Calculated properties

DD-RSH-CAM predicts that the P_Cd defect in cadmoselite (cadmium selenide) (remark: a further charge may be stable) has a highest stable charge of 3 e and a lowest stable charge of 0.00 e.
hybrid DFT (HSE06) predicts that Ti on Si's site next to a vacancy of Si in 4H-SiC [P63mc] (4H polytype, charge -3, spin 1/2, on the hexagonal site of Si and the quasi-cubic site of Si, about C1 symmetry, nucleus: C with 3 Si at 1.80 to 1.82 Å, 3.37 Å from the atom with the most spin) (remark: rough, as it's sensitive to the k-mesh) has a principal ¹³C hyperfine value (smallest in size) of 8.74 MHz, a principal ¹³C hyperfine value (middle in size) of 8.80 MHz, a principal ¹³C hyperfine value (largest in size) of 26.1 MHz and a core-polarization part of the isotropic ¹³C hyperfine coupling of -6.23 MHz.
LAK on r²SCAN geometries gives a Ga atom (bonded to 4 O; 2.76 Å from the defect) at an O vacancy holding two H (charge +2; as one H on metal and a hydroxyl; the missing O was bonded to 1 Ga and 3 Zn; nearest metals Ga at 1.7 Å, Zn at 2.1 Å, Zn at 2.2 Å, Zn at 2.7 Å and Ga at 3.0 Å) in non-crystalline In–Ga–Zn oxide with [In]:[Ga]:[Zn] = 1:3:2 (remark: such values missed their lab check; a learned potential made the glass; includes a lasting rearrangement of the glass) a quadrupole coupling C_Q of ⁷¹Ga of -11.9 MHz.
r²SCAN+rVV10 predicts that HF-adsorbed Si(100) (θ = 5.1 HF/nm², clean starting surface: p(2×2), buckled dimers) (in-plane supercell area: 1.18 nm2) (remark: a rebuilt layer, which a real surface needn't reach; from a provisional projection) has a mean H-Si ICOHP (added H bonded to 1 Si) of -6.13 eV and a mean H-Si bond order ICOBI (added H bonded to 1 Si) of 0.94.
r²SCAN+rVV10 gives wurtzite AlN with 16.7% In on the cation sublattice ((0001) film biaxially strained by -1%, one Al40In8N48 SQS, P reversal in 48 f.u., lowest path found, path unconstrained) (remark: not checked against measurements) a switching barrier of 101.7 meV per formula unit.
ωB97M-V/SMD//B3LYP-D4 gives ethylenediamine-assisted hydrolysis of the Ge–Si bond in GeH2(SiH3)-SiH3 (SiGe cluster model) in aqueous solution (reactants plus 3 explicit H2O, etchant conc. 1 M, direct non-adduct route) (remark: this method missed its lab check) a Gibbs energy of the reactant complex relative to the separated reactants (25 °C) of 21.4 kJ/mol, a Gibbs energy of the intermediate relative to the separated reactants (with the bond broken and a new group on the center, 25 °C) of 130.5 kJ/mol, a Gibbs energy of the second transition state relative to the separated reactants (H transfer, 25 °C) of 139.5 kJ/mol and a Gibbs energy of the product complex relative to the separated reactants (25 °C) of 32.1 kJ/mol.
r²SCAN ΔSCF on r²SCAN+rVV10 geometries predicts that an F atom (in C5HF6O2; bonded to C; one of 6 alike) of reacted hexafluoroacetylacetone (enol) (split into C5HF6O2 (on Zr) and H (on O)) on monoclinic ZrO2(-111) hydroxylated to 4.5 bridged OH groups/nm² (adsorption density 0.75 nm⁻²) (remark: its lab check passed, but had no case like this; other products may be lower) has a core-level F 1s binding energy (from the vacuum level of the adsorbate-free surface, calibrated to one measured line) of 693.29 eV.
PBE0-D3(BJ)//ωB97X-D3(BJ) gives the gas-phase ion-pair formation e⁻ + HfF2Cl → HfF2⁺ + Cl⁻ + e⁻ (remark: not checked against measurements) a thermochemical threshold energy at 0 K of 9.24 eV.